DFT results

We ran r2SCAN on CaPdZnGa2 [I-4m2] and found that its real part ε_1 of the complex permittivity for 633 nm light is -11 and its optical dielectric constant (imaginary part, 633 nm) is 11.
When O-phase Ti₂NbAl is calculated with r2SCAN, the real part ε_1 of the complex permittivity for 633 nm light is 2.5 and the optical dielectric constant (imaginary part, 633 nm) is 24.
We ran r2SCAN on cubic Sr₄ZnTi₃O₁₂ [Im3̄m] and found that its real part ε_1 of the complex permittivity for 633 nm light is 1.9 and its optical dielectric constant (imaginary part, 633 nm) is 0.37.
We ran r2SCAN+rVV10 on tetragonal LaScSb [P4/nmm] and found that its real part ε_1 of the complex permittivity for 633 nm light is 4.2 and its optical dielectric constant (imaginary part, 633 nm) is 11.
When monoclinic Pd₈PTe₂ [C2/m] is calculated with r2SCAN, the real part ε_1 of the complex permittivity for 633 nm light is -1.2 and the optical dielectric constant (imaginary part, 633 nm) is 15.
We ran r2SCAN on trigonal Ca₂RuGa₆ [P3̄m1] and found that its real part ε_1 of the complex permittivity for 633 nm light is -9.0 and its optical dielectric constant (imaginary part, 633 nm) is 23.
When LiVS2 [P-3m1] is calculated with r2SCAN, the real part ε_1 of the complex permittivity for 633 nm light is 7.8 and the optical dielectric constant (imaginary part, 633 nm) is 2.6.
We ran r2SCAN+rVV10 on tetragonal CuIn₂Se₄ [I4̄] and found that its real part ε_1 of the complex permittivity for 633 nm light is 5.4 and its optical dielectric constant (imaginary part, 633 nm) is 0.93.
We ran r2SCAN on Sc5ZrN6 [C2/m] and found that its real part ε_1 of the complex permittivity for 633 nm light is 4.0 and its optical dielectric constant (imaginary part, 633 nm) is 0.27.
When tetragonal NbFeNi₂ [I4/mmm] is calculated with r2SCAN, the real part ε_1 of the complex permittivity for 633 nm light is 11 and the optical dielectric constant (imaginary part, 633 nm) is 28.
When tetragonal Pd₅CdP [P4/mmm] is calculated with r2SCAN, the real part ε_1 of the complex permittivity for 633 nm light is -4.8 and the optical dielectric constant (imaginary part, 633 nm) is 22.
When tetragonal Pd₅AgAu₄ [P4/mmm] is calculated with r2SCAN, the real part ε_1 of the complex permittivity for 633 nm light is -7.0 and the optical dielectric constant (imaginary part, 633 nm) is 16.
We ran r2SCAN on DyCoC2 [Amm2] and found that its real part ε_1 of the complex permittivity for 633 nm light is 5.0 and its optical dielectric constant (imaginary part, 633 nm) is 12.
We ran r2SCAN on La2MgZn [P4/mmm] and found that its real part ε_1 of the complex permittivity for 633 nm light is -6.6 and its optical dielectric constant (imaginary part, 633 nm) is 21.
When cubic Ra₂ZnReO₆ [Fm3̄m] is calculated with r2SCAN, the real part ε_1 of the complex permittivity for 633 nm light is 5.1 and the optical dielectric constant (imaginary part, 633 nm) is 0.02.
When cubic ReAl₁₂ [Im3̄] is calculated with r2SCAN, the real part ε_1 of the complex permittivity for 633 nm light is -13 and the optical dielectric constant (imaginary part, 633 nm) is 45.
We ran r2SCAN on NbPd2Cu2 [C2/m] and found that its real part ε_1 of the complex permittivity for 633 nm light is 3.0 and its optical dielectric constant (imaginary part, 633 nm) is 27.
We ran r2SCAN on orthorhombic La₃Ir₂Ga₃ [Cmcm] and found that its real part ε_1 of the complex permittivity for 633 nm light is -1.2 and its optical dielectric constant (imaginary part, 633 nm) is 19.
We ran r2SCAN on rhombohedral Nb₂AuC [R3̄m] and found that its real part ε_1 of the complex permittivity for 633 nm light is 0.28 and its optical dielectric constant (imaginary part, 633 nm) is 17.
We ran r2SCAN on tetragonal LaFe₂Al₂B [P4/mmm] and found that its real part ε_1 of the complex permittivity for 633 nm light is 2.9 and its optical dielectric constant (imaginary part, 633 nm) is 14.
We ran r2SCAN on orthorhombic Zr₃Fe₂Co [Cmmm] and found that its real part ε_1 of the complex permittivity for 633 nm light is 5.6 and its optical dielectric constant (imaginary part, 633 nm) is 22.
When tetragonal MgMn₂Ga₂ [P4/mbm] is calculated with r2SCAN, the real part ε_1 of the complex permittivity for 633 nm light is -10 and the optical dielectric constant (imaginary part, 633 nm) is 24.
When orthorhombic TaPd₅Pt₆ [Immm] is calculated with r2SCAN, the real part ε_1 of the complex permittivity for 633 nm light is -14 and the optical dielectric constant (imaginary part, 633 nm) is 27.
When monoclinic La₂Ru [C2/m] is calculated with r2SCAN+rVV10, the real part ε_1 of the complex permittivity for 633 nm light is 2.8 and the optical dielectric constant (imaginary part, 633 nm) is 26.
When orthorhombic LaMg₄Zn₂ [Cmmm] is calculated with r2SCAN, the real part ε_1 of the complex permittivity for 633 nm light is -12 and the optical dielectric constant (imaginary part, 633 nm) is 20.
When monoclinic Cu₅Zn₂ [C2/c] is calculated with r2SCAN, the real part ε_1 of the complex permittivity for 633 nm light is -21 and the optical dielectric constant (imaginary part, 633 nm) is 7.2.
When W2Be17 [R-3m] is calculated with r2SCAN, the real part ε_1 of the complex permittivity for 633 nm light is 0.57 and the optical dielectric constant (imaginary part, 633 nm) is 16.
We ran r2SCAN on Ti3Ni [Cmcm] and found that its real part ε_1 of the complex permittivity for 633 nm light is -1.5 and its optical dielectric constant (imaginary part, 633 nm) is 21.
When orthorhombic Dy₂NiSn₆ [Cmmm] is calculated with r2SCAN, the real part ε_1 of the complex permittivity for 633 nm light is -4.2 and the optical dielectric constant (imaginary part, 633 nm) is 24.
We ran r2SCAN on tetragonal Y₃MgRh₂ [P4/mmm] and found that its real part ε_1 of the complex permittivity for 633 nm light is -2.5 and its optical dielectric constant (imaginary part, 633 nm) is 9.6.
When tetragonal V₄Ru₄Rh₅ [I4/m] is calculated with r2SCAN, the real part ε_1 of the complex permittivity for 633 nm light is -7.5 and the optical dielectric constant (imaginary part, 633 nm) is 51.
We ran r2SCAN on Mg5Zn2In4 [Pbam] and found that its real part ε_1 of the complex permittivity for 633 nm light is -31 and its optical dielectric constant (imaginary part, 633 nm) is 18.